Calculated properties

Calculations on a rearranged form of amorphous SiO2 with OH, after adsorbing 4.1 HCl per nm² (1.45 nm² cell) with r²SCAN+rVV10 (remark: a rebuilt layer, which a real surface needn't reach; from a provisional projection; one patch of a glass that a learned potential made) yield a mean ICOHP of the intact O–Si back bonds before modification, for surface O bonded to 1 H of the added atoms of -8.80 eV and a mean ICOHP per intact O–Si back bond in the modified surface, surface O carrying 1 added H of -9.01 eV.
With r²SCAN+rVV10, we obtain for Si(110) with top-site H termination (one H per top Si atom) and 7.2 Cl per nm² substituted for H (1.25 nm² surface cell) (remark: from a provisional projection) a back-bond strength as mean ICOHP before modification, Si–Si bonds that stay intact at surface Si bonding to 1 added Cl of -5.56 eV and an average back-bond ICOHP to Si after surface modification (unbroken bonds, surface Si with 1 added Cl) of -5.57 eV.
Calculations on 4H-SiC(0001), with one H on each top Si atom, after adsorbing 2.0 HF per nm² (0.98 nm² surface cell) with r²SCAN+rVV10 (remark: a rebuilt layer, which a real surface needn't reach; from a provisional projection; on the hexagonally stacked one of this polytype's two terraces) yield a mean ICOHP of the intact C–Si back bonds before modification, for surface C bonded to 1 H of the added atoms of -7.08 eV and a mean ICOHP per intact C–Si back bond in the modified surface, surface C carrying 1 added H of -7.27 eV.
With r²SCAN+rVV10, we obtain for initially bare NiSi(010), in the setting Pnma, whose b is the shortest axis, after adsorbing 21.3 H per nm² (1.13 nm² cell) (remark: a rebuilt layer, which a real surface needn't reach; from a provisional projection; the starting surface has a lower form) a mean ICOHP of the intact Ni–Si back bonds before modification, for surface Ni bonded to 1 H of the added atoms of -1.86 eV and a mean ICOHP per intact Ni–Si back bond in the modified surface, surface Ni carrying 1 added H of -2.04 eV.